Crystal & Space group & Case & experimental value & Theory & Remark & Work function [eV] \\
\hline
hexagonal TaPbS$_2$ & P6$_3$/mmc, no. 194 & (11-20) surface, 8.4 Å slab & - & r²SCAN+SOC & - & 4.09 \\
TiSi & Cmmm & (010) surface, 6.2 Å film & - & PBEsol & - & 3.65 \\
tetragonal LaRuSi$_3$ & I4mm, no. 107 & (100) surface, 8.5 Å slab & - & PBE & - & 3.97 \\
tetragonal ordered Hf$_{0.25}$Ti$_{0.75}$ & P4/mmm, no. 123 & (110) surface, 6.4 Å slab & - & PBE & - & 3.96 \\
trigonal SnSTe & P3m1, no. 156 & atomically thin sheet, layer count 1 & - & PBEsol+D3(BJ)+SOC & doubtful & 4.91 \\
B2 AuZn & - & (110) surface, 11.2 Å slab & - & WC & - & 4.95 \\
beta-MoSi2 & P6222 & (0001) surface, 4.4 Å film & MoSi2 (I4/mmm): work function 4.5 eV & LDA & - & 4.71 \\
tetragonal lanthanum dicarbide & I4/mmm, no. 139 & (001) surface, 9.8 Å slab & - & PBE+D3(BJ) & - & 4.08 \\
Al & Fm-3m & (110) surface, 4.3 Å film & work function 4.28 eV (fcc, (110) face) & PBEsol+D3(BJ) & - & 4.27 \\
orthorhombic Cs$_4$PF & Pmn2$_1$, no. 31 & (100) surface, 11.4 Å slab & - & PBEsol & - & 1.81 \\
YScPb & I4/mmm & (100) surface, 9.0 Å film & - & PBE & - & 3.48 \\
ScCd3 & P63/mmc & (0001) surface, 7.2 Å film & - & r²SCAN & doubtful & 4.05 \\